Calculated properties

crystal  space group  system  theory  remark  result
amorphous InGaZnO_x (In/Ga/Zn molar ratio 2/1/3)  -  H atom (neighbours Zn at 1.67 Å (which has 3 O), In at 1.91 Å (4 O); nearest O at 2.94 and 2.95 Å) at an O vacancy holding one H (charge +1; as H on metal; the missing O was bonded to 1 In and 2 Zn; nearest metals Zn at 1.8 Å, In at 2.0 Å, Zn at 2.6 Å, Zn at 3.4 Å and Zn at 3.4 Å)  HSE06 on r2SCAN geometries  such values missed their lab check, which had only other elements; a learned potential made the glass  ²H QCC (C_Q) 0.055 MHz; quadrupolar asymmetry parameter ηQ 0.53
hydroxylated α-cristobalite SiO₂(101) (single silanols, 4.9 OH/nm²)  -  band of the bend of OH bonded to Hf and Si (one mode per cell) at the reacting site after the step O-HfCl3* + H2 → O-HfHCl2* + HCl (earlier: HfCl4 binds at O-H and loses Cl as HCl), 1.6 nm² cell  GGA-PBEsol  not checked against measurements; the product may have lower forms; rough, from few k-points  per-cell infrared absorption intensity summed over x and y in the surface plane 170 km/mol
GaN(101̄0) with one OH on each top Ga and one H on each top N, after 4.1 OH per nm² are replaced by Cl  -  0.99 nm² cell  rev-vdW-DF2//r2SCAN+rVV10  -  vacuum level offset between the modified and unmodified surfaces (modified minus unmodified), referenced to the bulk-like region of the slab 0.89 eV
β-Si3N4(0001) with 6.0 NH2 and 6.0 NH per nm²  -  band of the skeletal bend at CH bonded to two C and Hf (mixed with the skeletal bend at Hf bonded to five C and three N; bend of CH bonded to two C and Hf; the higher in wavenumber of 2 such; 2 modes per cell) at the reacting site after the step N-H* + HfCp(NMe2)3 → N-Hf(C5H5)(NMe2)2* + HNMe2, 1.5 nm² cell  r2SCAN+rVV10  not checked against measurements; the product may have lower forms  infrared intensity per cell for polarization perpendicular to the surface 0.0 km/mol
the gas-phase dissociative ionization e⁻ + W(CO)3(NH3) → W(CO)3⁺ + NH3 + 2 e⁻  -  -  CCSD(T)//ωB97X-D3(BJ)  not checked against measurements  0 K thermochemical threshold energy 9.70 eV
V_O near the a-HfO₂/a-Al₂O₃ interface  -  5.0 Å into the amorphous Al2O3 from interface 1, at a site bonded to 3 Al  HSE  one site in one model; shallow levels aren't counted; includes a wider rearrangement of the stack; a lower state of another sort isn't counted; a lower structure may be missing  thermodynamically stable charge state with EF at the valence band maximum of amorphous HfO₂ 2 e; stable charge state at the CBM of amorphous HfO₂ 0.00 e
amorphous HfO₂ surface with F at an areal density of 6.7 atoms/nm²  -  surface Hf atom (bonded to 3 O and 3 F, and to Br of the adsorbate; 2.7 Å below the adsorbate-free surface's top heavy atom) beside intact adsorbed HBr, coverage 0.84 per nm²  PBEsol ΔSCF on r2SCAN+rVV10 geometries  its lab check passed, but had no case like this; one small patch, and a learned potential made the glass; the surface is metastable, as it has a lower form; at best metastable, as a reacted form is lower; a bond of the surface opens; less sure for a transition metal in a compound  Hf 4f7/2 CLS relative to the substrate component 0.64 eV
oxygen vacancy near the HfSiO₄/Si(001) interface  -  7.4 Å into the amorphous HfSiO4 from interface 2, the lower (001) face of Si against HfSiO4, at a site bonded to 1 Hf + 1 Si, Fermi level at the VBM of Si, against O2 molecules  HSE  one site in one model; not checked against measurements  defect formation energy E_f for q = +1 6.04 eV; defect formation energy E_f for q = 0 6.08 eV
non-crystalline In-Zn oxide of metal composition In:Zn = 1:2  -  Zn atom (neighbours O at 1.93, 2.00 and 2.11 Å; H at 1.59 Å; nearest metal Zn at 2.68 Å; 1.59 Å from the defect) at interstitial H (charge -1; as H on metal; nearest metals Zn at 1.6 Å, Zn at 1.9 Å, In at 2.2 Å, Zn at 3.0 Å and In at 3.4 Å)  r2SCAN ΔSCF  not checked against measurements; a learned potential made the glass; usually not the lowest form at this charge; without the cell's charged background, about 0.2 eV higher per unit of positive charge  XPS chemical shift ΔEb of the Zn 2p level relative to its mean in the defect-free film 0.45 eV
zinc-blende BP  F-43m  Bi on B's site  G0W0@r2SCAN + r2SCAN relaxation energies  spin-orbit coupling matters here, and is left out; not converged with the cell's size; not checked against measurements  (+1/0) donor level above the valence band 1.41 eV
amorphous In-Zn oxide (In:Zn = 1:3)  -  Zn atom (bonded to 4 O; 2.35 Å from the defect) at interstitial H (charge +1; as a hydroxyl; nearest metals Zn at 2.3 Å, Zn at 2.5 Å, In at 2.6 Å, In at 2.9 Å and Zn at 2.9 Å)  LAK on r2SCAN geometries  such values missed their lab check; a learned potential made the glass; includes a lasting rearrangement of the glass  ⁶⁷Zn C_Q 26.0 MHz
tungsten monocarbide (WC)  P6̄m2, No. 187  substitutional rhodium on the tungsten site, rich limits set by the pure elements or spontaneous vacancies, ignoring other compounds  optB86b-vdW on r2SCAN geometries  not checked against measurements  defect formation energy of dissolved Rh, W-rich chemical potentials, bulk Rh reference 2.18 eV; defect formation energy of dissolved Rh, C-rich chemical potentials, bulk Rh reference 1.69 eV
NiCl2(10-14)  -  reaction Ni* + 2 Cl* + 2 Hacnac(g) → Ni vacancy + Ni(acnac)2(g) + 2 HCl(g) (acnac = 4-iminopent-2-en-2-olate) at a top Ni atom (originally bonded to 5 Cl), 1.44 nm² cell  RPBE//r2SCAN+rVV10  r2SCAN+rVV10 missed its lab check on which materials etch  overall ΔE per removed atom 0.81 eV
reaction Rh(EtCp)(cod)(g) + 9/2 CH3OH(g) → Rh(s) + 15/2 C2H4(g) + 9/2 HCHO(g)  -  cod: 1,5-cyclooctadiene  optB88-vdW//rev-vdW-DF2  this method missed its lab check, putting depositions too far uphill  ΔE_rxn (electronic) 7.39 eV; ΔG at 200 °C with each gas at 1 bar 1.20 eV; ΔG at 300 °C with each gas at 1 bar 0.10 eV; ΔG at 400 °C with each gas at 1 bar -0.99 eV
amorphous-phase Ga₂O₃  -  Ga atom (bonded to 4 O; 3.84 Å from the defect) at an O vacancy with one H 2.5 Å away (charge -1; as H on metal; the missing O was bonded to 3 Ga; the metals nearest to the vacant site are Ga at 1.1 Å, Ga at 1.6 Å, Ga at 2.5 Å, Ga at 3.1 Å and Ga at 3.4 Å)  r²SCAN  not checked against measurements; a learned potential made the glass; metals trap two of the electrons; without the cell's charged background, about 0.2 eV higher per unit of positive charge; with the core hole its sign may differ  Ga 1s BE shift (initial state only) vs. mean Ga BE of the defect-free film 0.15 eV; initial-state gallium 1s core-electron binding energy minus that of the same atom without the defect 0.05 eV
transition state of the gas-phase reaction CoCp2 + Si(OCH3)(OSiH3)3 → Co(CH3O)Cp + Si(OSiH3)3(cyclo[CHCHCHCHCH])  -  quartet path; second reactant: a molecular model of a methoxy group; surface modeled: silica  ωB97X-D3(BJ)  another of the model's groups binds in the highest saddle, which may lie too low  breaking Co–C bond length 2.23 Å; breaking-bond Co-C MBO 0.79; breaking Si–O bond length 1.70 Å; breaking-bond Si-O MBO 0.85; d(Co–O) of the forming bond 2.02 Å; Mayer bond order of the forming Co-O bond 0.30
Sn₄AuNi₂  R3̄m, No. 166  -  HSE  not checked against measurements  resistivity–mean free path product for transport along a, constant-λ approximation 10.3 ×10⁻¹⁶ Ω m²; c-axis ρ₀λ figure of merit in the constant-mean-free-path approximation 23.3 ×10⁻¹⁶ Ω m²; product of bulk resistivity and electron mean free path, averaged over current directions, with constant mean free path 12.7 ×10⁻¹⁶ Ω m²
non-crystalline In-Zn oxide of metal composition In:Zn = 2:1  -  O atom (bonded to 1 In and 3 Zn; 3.76 Å from the defect) at an O vacancy holding one H (charge +1; as H on metal; the missing O was bonded to 3 In and 1 Zn; nearest metals In at 2.0 Å, Zn at 2.2 Å, In at 2.2 Å, In at 2.7 Å and Zn at 3.3 Å)  r²SCAN  such values missed their lab check; a learned potential made the glass; the sign means little, as η is near 1  oxygen-17 quadrupolar coupling C_Q 0.92 MHz; quadrupolar asymmetry parameter ηQ 0.98
wurtzite AlN  P63mc  Be on Al's site next to Mg on Al's site, in its lowest form at each charge  HSE  not checked against measurements  hydrostatic strain-induced shift in formation energy for charge state q = 0 at ΔV/V = -1.5% 72 meV; hydrostatic strain-induced shift in formation energy for charge state q = 0 at ΔV/V = +1.5% -81 meV; strain-induced shift in formation energy under -2% in-plane biaxial strain on (001), charge state q = 0 43 meV; strain-induced shift in formation energy under +2% in-plane biaxial strain on (001), charge state q = 0 -117 meV; formation energy at -1% strain under [100] uniaxial stress relative to the unstrained crystal, charge state 0, energetically most favourable orientation -11 meV; formation energy at +1% strain under [100] uniaxial stress relative to the unstrained crystal, charge state 0, energetically most favourable orientation -35 meV
amorphous InGaZnO_x (In/Ga/Zn molar ratio 3/1/2)  -  O atom (bonded to 1 In and 3 Zn; 2.91 Å from the defect) at an O vacancy holding one H (charge -1; as H on metal; the missing O was bonded to 1 In and 2 Zn; nearest metals Zn at 1.8 Å, Zn at 2.0 Å, In at 2.1 Å, In at 3.3 Å and Ga at 3.4 Å)  LAK on r2SCAN geometries  such values missed their lab check; a learned potential made the glass; it may ionize in a larger cell; metals trap two of the electrons, and in HSE06 such forms are almost never as stable as charge +1  oxygen-17 quadrupolar coupling C_Q 2.55 MHz
Ti substituting for In near the a-HfO₂/a-In₃GaZn₂O₈ interface  -  0.9 Å into the amorphous In3GaZn2O8 from interface 2, at a site bonded to 6 O, Fermi level at the VBM of amorphous In3GaZn2O8, against hcp Ti and tetragonal In  HSE  one site in one model; a hybrid's energy for a metal is a doubtful reference; not checked against measurements  defect formation energy E_f for q = +1 -6.62 eV; defect formation energy E_f for q = 0 -3.46 eV
α-aluminum(III) oxide  -  complex formed by substitutional germanium on the aluminum site and a vacant aluminum site, in its lowest form at each charge  HSE  not checked against measurements  formation energy relative to the unstrained crystal at -1.5% hydrostatic volume strain, charge -2, Fermi energy at the valence band edge 114 meV; formation energy relative to the unstrained crystal at +1.5% hydrostatic volume strain, charge -2, Fermi energy at the valence band edge -125 meV; E_form(ε_biax = -2%) − E_form(ε_biax = 0), (001) plane, q = -2, EF = EV -56 meV; E_form(ε_biax = +2%) − E_form(ε_biax = 0), (001) plane, q = -2, EF = EV -468 meV; E_form(ε = -1%) − E_form(ε = 0), uniaxial σ ∥ [100], q = -2, EF = EV, lowest-energy orientation -6 meV; E_form(ε = +1%) − E_form(ε = 0), uniaxial σ ∥ [100], q = -2, EF = EV, lowest-energy orientation -80 meV
BH₂ adsorbate on Ru(0001) predosed with 1.3 hfac per square nanometre  -  1.59 nm² cell, hfac: hexafluoroacetylacetonate  optB88-vdW//rev-vdW-DF2  the same calculation in rev-vdW-DF2 missed its lab check on clean surfaces; the clean surface's cell may differ in width  weakening of adsorption relative to the clean surface (positive if weaker) -0.05 eV
Mn_1 on clean ZrN(100)  -  -  rev-vdW-DF2  the same calculation in r2SCAN+rVV10 missed its lab check on barriers; the program warned about an electronic state  hopping barrier along the easiest diffusion direction 0.596 eV